## Sr3CoN3 [P6_3/m]
DFT (r2SCAN) results
theoretical density: 4.56 g/cm^3
energy relative to competing phases: -2 meV/atom
E_coh: 4.20 eV per atom

## chalcopyrite copper aluminum sulfide(110) surface
DFT (r2SCAN) results
surface energy σ: 0.64 J/m²

## Hf4C3N [R-3m]
DFT (r2SCAN) results
ω_log (r2SCAN): 36.6 meV
r2SCAN product λ⟨ω²⟩ of EPC constant and mean square phonon frequency: 833 meV²

## LaTeF [P63/mmc]
DFT (r2SCAN) results
highest principal lattice thermal conductivity (LTC) at 300 K from an r2SCAN phonon BTE calculation: 5.29 W/m-K

## MgMo2O5 [Cmcm]
r2SCAN+U results
theoretical density: 4.89 g/cm^3
energy relative to competing phases: 95 meV/atom

## MgPd2Sb [Fm-3m]
DFT (r2SCAN) results
theoretical density: 8.72 g/cm^3
energy relative to competing phases: 31 meV/atom
E_coh: 3.71 eV per atom
electronic density of states at the Fermi level N(EF): 0.30 per eV per atom

## BaLaCuTe3 [Pnma]
a photodiode's simulation (drift-diffusion, with HSE06's gap and AMSET on r2SCAN's bands) results
PD bandwidth: 1.03 GHz
bandwidth × quantum efficiency: 1.03 GHz
saturation current density J_sat: 57.4 A/cm²
QE at 355 nm: 100 %

## Mg5SeS4 [C2/m]
DFT (r2SCAN) results
rigidity modulus: 55 GPa
Young modulus: 133 GPa

## Zn2SiO4 [I-42d]
r2SCAN, of the electrons alone, at long wavelengths results
birefringence magnitude: 0.021
refractive index (RI): 1.794
measured: Zn2SiO4 (willemite, R-3): size of the birefringence = 0.03 (at 589 nm), refractive index = 1.691 (at 589 nm)

## MnAu2 [I4/mmm]
DFT (r2SCAN) results
remark: the magnetic order is undecided
magnetic moment per atom: 1.41 Bohr magnetons per atom
measured: saturation moment per atom = 1.13 μB (tetragonal, in a saturating field, field-induced ferromagnetic state, fields up to 300 kOe, pulsed-field magnetization)

## BiScO4 [P2/c]
r2SCAN+rVV10 results
rigidity modulus: 68 GPa
Young modulus: 179 GPa

## Mn3Ir5 [Cmmm]
DFT (r2SCAN) results
magnetic moment per atom: 0.26 Bohr magnetons per atom